Simulation summary

Compound & Symmetry & System & expt. & Theory & Remark & Result \\
\hline
2H-SnS2 & P-3m1 & V substituting for Sn, 1 in 9 & undoped SnS2 (P-3m1): band gap = 2.31 eV & HSE06+D3(BJ) & doubtful & calculated maximum gap around the Fermi energy 1.530 eV; net magnetic moment of the simulation cell (spin only) 1.004 μB \\
ordered Ba0.2Sr0.8O & C2/m & Se atom occupying an O lattice site (Se_O) (next to 2 Ba and 4 Sr), x_Se = 10% & - & DFT-HSE06 & - & lattice parameter a 12.46 angstrom; b 3.784 angstrom; c lattice constant 9.371 angstrom; average bond length at the dopant site (6 nearest neighbors) 2.940 angstrom; relative change in volume per atom 7.741 % \\
ordered Mg0.4Cd0.6Se0.4Te0.6 & Cm & (010)-oriented surface, 6.7 Å thick layer & - & DFT-HSE06 & - & calculated minimum direct band gap 2.656 eV \\
CdHg3Se2S2 & Cmm2 & - & - & Stillinger-Weber (force field) & - & polycrystalline shear wave velocity 1.830 km/s; elastic Debye temperature θD 204.6 K \\
Mg2Al2S2Se3 & P-3m1 & - & - & rVV10 & - & average electron effective mass 0.18 m₀ \\
ZnSnSb2 & I-42d & Si substituting for Sn, 1 in 8 & - & DFT-r2SCAN & - & average bond length at the dopant site (4 nearest neighbors) 2.629 angstrom; relative change in volume per atom -1.681 % \\
PdTa2Te6 & C2/m & neutral Pd-on-Te antisite (site 3 of 3), 27-atom cell & - & SCAN+rVV10 & - & electronic density of states near the Fermi level (within about 0.4 eV) 0.330 states/eV per atom \\
ordered CoSbTe0.5S0.5 & P2_1 & - & - & DFT (LDA) & doubtful: the average over energy may be far from the value at the Fermi level itself, and can even change the other way & electronic density of states near the Fermi level (within about 0.4 eV) 0.363 states/eV per atom \\
MnZnGa2 & P4/mmm & Al substituting for Zn, 1 in 8 & - & PBEsol+DMFT & - & largest screened d-shell local moment in the paramagnetic phase 2.870 μB; largest instantaneous d-electron local moment 3.161 μB \\
Fr3As & P63/mmc & (0001) surface, 5.7 Å film & - & DFT-r2SCAN & - & CBM depth below vacuum 1.7 eV \\
Au14AgAl & P4/mmm & neutral Au vacancy (site 4 of 5), 32-atom cell & - & DFT (LDA) & - & electronic density of states near the Fermi level (within about 0.4 eV) 0.308 states/eV per atom \\
ZrSn2S4Se2 & C2/m & - & - & PET-MAD-S 1.6+D3(BJ) (machine-learned potential) & - & formation enthalpy -1.0 eV atom⁻¹ \\
ordered Cd0.2Hg0.6Zn0.2Te & Imm2 & (100)-oriented surface, 6.8 Å thick layer & - & DFT-HSE06 & - & ionisation energy 5.4 eV \\
Y2SiMoO8 & C2 & neutral missing Y atom (v_Y) (site 1 of 2), periodic cell with 24 atoms & - & DFT-PBEsol & doubtful: it relaxed to a cell whose proportions differ from the given one's by over 8% & net magnetic moment of the simulation cell (spin only) 2.999 μB; highest spin moment of any atom 0.485 μB \\
BeZn2Te2Se & Cm & - & - & DFT-r2SCAN & - & bulk modulus K 57 GPa \\
TiMnFeCo & F-43m & - & - & SevenNet-0 (machine-learned potential) & - & formation enthalpy -0.3 eV atom⁻¹ \\